PBEsol (partly with r2SCAN force constants) + T-matrix and Boltzmann transport gives interstitial As in 3C-SiC in F-43m (charge +5, no free-carrier scattering, 1e20 defects/cm³) (remark: the same calculation in r2SCAN missed its lab check on dopants that give free carriers; the defect's scattering is probably a little low) an average phonon-defect scattering rate at 2 THz of 1.1 ns⁻¹, an average phonon-defect scattering rate at 3 THz of 7.5 ns⁻¹, an average phonon-defect scattering rate at 4 THz of 42 ns⁻¹, an average phonon-defect scattering rate at 6 THz of 320 ns⁻¹, an average phonon-defect scattering rate at 8 THz of 250 ns⁻¹ and an average phonon-defect scattering rate at 12 THz of 270 ns⁻¹.